Simulation summary

| Formula | Symmetry | Method | Remark | Energy of mixing from Pb3Si3N8 and Hf3Si3N8 in the C2 structure [meV/atom] |
|---|---|---|---|---|
| Hf2PbSi3N8 | #5 | DFT (PBE) | doubtful: it includes the strain energy of another functional's geometry | 29.86 |
| HfPb2Si3N8 | #5 | SCAN | doubtful: it includes the strain energy of another functional's geometry | -28.43 |